r²SCAN predicts that SrRhZn11 (C2/m) has an average Bader charge of Sr of 1.32 e, an average Bader charge of Rh of -0.88 e and an average Bader charge of Zn of -0.04 e.

r²SCAN gives BaZn2Ti2O7 (Imm2) an average Bader charge of Ba of 1.61 e, an average Bader charge of Zn of 1.34 e, an average Bader charge of Ti of 2.27 e and an average Bader charge of O of -1.26 e.

r2SCAN+rVV10 gives ordered Sr3SbAs0.5P0.5 (P21/c) an average Bader charge of Sr of 1.40 e, an average Bader charge of Sb of -2.09 e, an average Bader charge of As of -2.09 e and an average Bader charge of P of -2.12 e.

r2SCAN+rVV10 gives Ac2GeI2 (P-3m1) an average Bader charge of Ac of 1.80 e, an average Bader charge of Ge of -2.13 e and an average Bader charge of I of -0.74 e.

r2SCAN+rVV10 predicts that SrGe2I6 (C2/m) has an average Bader charge of Sr of 1.52 e, an average Bader charge of Ge of 0.76 e and an average Bader charge of I of -0.51 e.

r²SCAN gives ScO (Fm-3m) an average Bader charge of Sc of 1.61 e and an average Bader charge of O of -1.61 e.

r2SCAN+U predicts that Bi2FeAlO6 (R3) has an average Bader charge of Bi of 1.95 e, an average Bader charge of Fe of 1.92 e, an average Bader charge of Al of 2.59 e and an average Bader charge of O of -1.40 e.

r2SCAN+rVV10 gives C2H8I2N4S2 (C2/c) an average Bader charge of C of 1.08 e, an average Bader charge of H of 0.47 e, an average Bader charge of N of -1.30 e, an average Bader charge of S of -0.07 e and an average Bader charge of I of -0.29 e.

r2SCAN+rVV10 predicts that Al3S3I (Pnma) has an average Bader charge of S of -1.59 e and an average Bader charge of I of -0.71 e.

r²SCAN predicts that Fr2TlF5 (P4/mmm) has an average Bader charge of Fr of 0.94 e, an average Bader charge of Tl of 1.89 e and an average Bader charge of F of -0.76 e.

r²SCAN predicts that SrRhAsF (P4/nmm) has an average Bader charge of Sr of 1.60 e, an average Bader charge of Rh of -0.31 e, an average Bader charge of As of -0.42 e and an average Bader charge of F of -0.87 e.

r2SCAN+rVV10 predicts that Sc2PTe2 (R-3m) has an average Bader charge of Sc of 1.66 e, an average Bader charge of P of -1.77 e and an average Bader charge of Te of -0.78 e.

r2SCAN+U predicts that BaPuO2 (R-3m) has an average Bader charge of Ba of 1.04 e, an average Bader charge of Pu of 1.82 e and an average Bader charge of O of -1.43 e.

r2SCAN+U gives MgCrV(PO4)2F2 (P-1) an average Bader charge of Mg of 1.78 e, an average Bader charge of Cr of 1.97 e, an average Bader charge of V of 2.11 e, an average Bader charge of P of 3.90 e, an average Bader charge of O of -1.51 e and an average Bader charge of F of -0.78 e.

r²SCAN gives La2RhIrAl4 (Amm2) an average Bader charge of La of 1.39 e, an average Bader charge of Rh of -3.36 e, an average Bader charge of Ir of -4.03 e and an average Bader charge of Al of 1.15 e.

r²SCAN predicts that CePtCd (P-62m) has an average Bader charge of Ce of 1.50 e, an average Bader charge of Pt of -1.48 e and an average Bader charge of Cd of -0.01 e.